{"formula": "Cd5Zn2S7", "sg": "Cm, monoclinic", "case": "neutral cadmium vacancy defect (v_Cd) (site 3 of 5), supercell of 28 atoms", "xc": "PBEsol", "remark": "doubtful: it relaxed to a cell whose proportions differ from the given one's by over 8%", "calculated largest eigenvalue gap in the neighborhood of the Fermi level [eV]": 1.346, "calculated energy separation between the highest filled and lowest empty states [eV]": 0.000}
{"formula": "Pd9AgZn2", "sg": "P4/mmm, tetragonal", "case": "neutral palladium vacancy defect (v_Pd) (site 2 of 4), 48-atom cell, μ_i = μ_i(pure element)", "xc": "vdW-DF2", "remark": "doubtful: it includes the strain energy of another functional's geometry", "energy of formation [eV]": -0.3}
{"formula": "InGa2Al3As6", "sg": "R3", "case": "Sn substituting for As (site 3 of 4), 1 in 24", "xc": "LDA", "calculated largest eigenvalue gap in the neighborhood of the Fermi level [eV]": 0.449, "calculated energy separation between the highest filled and lowest empty states [eV]": 0.000}
{"formula": "Zr2O", "sg": "P-3m1, trigonal", "case": "(11-20)-oriented surface, 4.9 Å thin film", "xc": "r²SCAN", "average distance from each atom to its closest neighbor [Å]": 2.143, "slab thickness between the outermost nuclei [Å]": 3.103, "minimum atomic pair distance r_min [Å]": 2.086}